DFT results

Calculations on As substituting for O (4-fold site) in Ca2SnO4 (space group Pbam) (1 in 16) with r²SCAN yield a total magnetic moment per cell of 1 μ_B and a largest local spin magnetic moment μ_spin of 0.484 μ_B.